{"formula": "zinc blende GaP", "case": "substitutional Fe impurity at the Ga site (Fe_{Ga}), Δμi = 0 for all elements, relative to the elemental phases", "xc": "rev-vdW-DF2 with HSE06 band edges", "remark": "not checked against measurements", "defect formation energy E^f for a mid-gap Fermi level [eV]": 1.52, "most stable charge state with the Fermi level at midgap [e]": -1}
{"formula": "alpha-Ga2O3", "sg": "R-3c", "case": "interstitial Ta, with the pure elements as reservoirs", "xc": "r²SCAN with HSE06 band edges", "remark": "a lower state may be missing; an unsure finite-size correction; not checked against measurements", "defect formation energy E^f for a mid-gap Fermi level [eV]": -1.67, "most stable charge state with the Fermi level at midgap [e]": 5}
{"formula": "t-O2Zr", "case": "Fe interstitial (Fe_{i}), Δμi = 0 for all elements, relative to the elemental phases", "xc": "rev-vdW-DF2 with HSE06 band edges", "remark": "a lower state may be missing; not checked against measurements", "defect formation energy E^f for a mid-gap Fermi level [eV]": 2.08, "most stable charge state with the Fermi level at midgap [e]": 2}
{"formula": "zinc blende CdS", "sg": "F-43m, no. 216", "case": "C interstitial (C_{i}), Δμi = 0 for all elements, relative to the elemental phases", "xc": "HSE06", "remark": "a lower state may be missing; not checked against measurements", "defect formation energy E^f for a mid-gap Fermi level [eV]": 4.85, "most stable charge state with the Fermi level at midgap [e]": 1, "formation energy in the +4 charge state with the Fermi level at the valence band maximum [eV]": 1.64, "formation energy in the +3 charge state with the Fermi level at the valence band maximum [eV]": 1.94, "formation energy in the +1 charge state with the Fermi level at the valence band maximum [eV]": 3.79, "formation energy in the 0 charge state with the Fermi level at the valence band maximum [eV]": 5.31}
{"formula": "GaInO4Zn", "sg": "R3m, no. 160", "case": "substitutional Hf impurity at the Ga site (Hf_{Ga}), Δμi = 0 for all elements, relative to the elemental phases", "xc": "HSE06", "remark": "a hybrid suits this metal reservoir poorly; not checked against measurements", "defect formation energy E^f for a mid-gap Fermi level [eV]": -4.80, "most stable charge state with the Fermi level at midgap [e]": 1, "formation energy in the +1 charge state with the Fermi level at the valence band maximum [eV]": -6.32}
{"formula": "ordered In0.75Al0.25As", "sg": "P-43m, no. 215", "case": "substitutional Zr impurity at the In site (Zr_{In}), ordered compound, μi set to the pure elements", "xc": "HSE06", "remark": "a hybrid suits this metal reservoir poorly; not checked against measurements", "defect formation energy E^f for a mid-gap Fermi level [eV]": -0.36, "most stable charge state with the Fermi level at midgap [e]": 1, "formation energy in the +1 charge state with the Fermi level at the valence band maximum [eV]": -0.88}
{"formula": "β-Si3N4", "sg": "P63/m", "case": "Bi on Si's site, with the pure elements as reservoirs", "xc": "rev-vdW-DF2 with HSE06 band edges", "remark": "not converged with the cell's size; not checked against measurements", "defect formation energy E^f for a mid-gap Fermi level [eV]": 7.04, "most stable charge state with the Fermi level at midgap [e]": -1}
{"formula": "cubic CaF2", "case": "substitutional O impurity at the F site (O_{F}), Δμi = 0 for all elements, relative to the elemental phases", "xc": "HSE06", "remark": "not checked against measurements", "defect formation energy E^f for a mid-gap Fermi level [eV]": 3.85, "most stable charge state with the Fermi level at midgap [e]": -1, "formation energy in the +2 charge state with the Fermi level at the valence band maximum [eV]": 1.35, "formation energy in the +1 charge state with the Fermi level at the valence band maximum [eV]": 2.23, "formation energy in the 0 charge state with the Fermi level at the valence band maximum [eV]": 4.39, "formation energy in the -1 charge state with the Fermi level at the valence band maximum [eV]": 8.58}
{"formula": "bixbyite O3Sc2", "case": "substitutional Cr impurity at the Sc site (Cr_{Sc}), Wyckoff site 8a, coordination number 6 with O ligands, mean distance 2.12 Å, each chemical potential equal to the energy per atom of the pure element", "xc": "r²SCAN with HSE06 band edges", "remark": "not checked against measurements", "defect formation energy E^f for a mid-gap Fermi level [eV]": 3.76, "most stable charge state with the Fermi level at midgap [e]": 0.00}
{"formula": "cubic La2O3", "case": "Li interstitial (Li_{i}), Δμi = 0 for all elements, relative to the elemental phases", "xc": "HSE06", "remark": "a lower state may be missing; not checked against measurements", "defect formation energy E^f for a mid-gap Fermi level [eV]": -1.15, "most stable charge state with the Fermi level at midgap [e]": 1, "formation energy in the +1 charge state with the Fermi level at the valence band maximum [eV]": -3.62, "formation energy in the 0 charge state with the Fermi level at the valence band maximum [eV]": 0.80}
{"formula": "ceria (CeO2)", "sg": "Fm-3m", "case": "Y on Ce's site, with the pure elements as reservoirs", "xc": "HSE06", "remark": "a hybrid suits this metal reservoir poorly; not checked against measurements", "defect formation energy E^f for a mid-gap Fermi level [eV]": 1.86, "most stable charge state with the Fermi level at midgap [e]": -1, "formation energy in the +3 charge state with the Fermi level at the valence band maximum [eV]": -0.08, "formation energy in the +2 charge state with the Fermi level at the valence band maximum [eV]": 0.29, "formation energy in the +1 charge state with the Fermi level at the valence band maximum [eV]": 1.33, "formation energy in the -1 charge state with the Fermi level at the valence band maximum [eV]": 3.67}
{"formula": "cubic O3Y2", "case": "Au interstitial (Au_{i}), Δμi = 0 for all elements, relative to the elemental phases", "xc": "rev-vdW-DF2 with HSE06 band edges", "remark": "a lower state may be missing; not checked against measurements", "defect formation energy E^f for a mid-gap Fermi level [eV]": 4.38, "most stable charge state with the Fermi level at midgap [e]": 1}
{"formula": "rutile SnO2", "sg": "P42/mnm", "case": "interstitial Cl, with the pure elements as reservoirs", "xc": "rev-vdW-DF2 with HSE06 band edges", "remark": "a lower state may be missing; not checked against measurements", "defect formation energy E^f for a mid-gap Fermi level [eV]": 4.24, "most stable charge state with the Fermi level at midgap [e]": 1}
{"formula": "wurtzite OZn", "sg": "P63mc, no. 186", "case": "substitutional P impurity at the Zn site (P_{Zn}), Δμi = 0 for all elements, relative to the elemental phases", "xc": "HSE06", "remark": "not checked against measurements", "defect formation energy E^f for a mid-gap Fermi level [eV]": -2.59, "most stable charge state with the Fermi level at midgap [e]": 3, "formation energy in the +3 charge state with the Fermi level at the valence band maximum [eV]": -6.40}
{"formula": "HfO4Si", "sg": "I41/amd, no. 141", "case": "substitutional B impurity at the Si site (B_{Si}), Δμi = 0 for all elements, relative to the elemental phases", "xc": "HSE06", "remark": "not checked against measurements", "defect formation energy E^f for a mid-gap Fermi level [eV]": 1.99, "most stable charge state with the Fermi level at midgap [e]": -1, "formation energy in the +2 charge state with the Fermi level at the valence band maximum [eV]": 2.94, "formation energy in the +1 charge state with the Fermi level at the valence band maximum [eV]": 3.38, "formation energy in the 0 charge state with the Fermi level at the valence band maximum [eV]": 4.43, "formation energy in the -1 charge state with the Fermi level at the valence band maximum [eV]": 5.60}
{"formula": "4H-CSi", "case": "substitutional Sb impurity at the Si site (Sb_{Si}), Wyckoff position 2b, coordinated by 4 C at an average distance of 1.89 Å, chemical potentials referenced to the elemental phases (Δμi = 0)", "xc": "rev-vdW-DF2 with HSE06 band edges", "remark": "not checked against measurements", "defect formation energy E^f for a mid-gap Fermi level [eV]": 3.79, "most stable charge state with the Fermi level at midgap [e]": 1}